Calculated properties

When AlGaPN in I-4m2 is calculated with DFT-HSE06 (remark: doubtful: the cell and its end members may not have kept one structure), the energy of mixing ΔE_mix (reference states: Ga2PN and Al2PN, both in space group P4/mmm) is 11.99 meV per atom.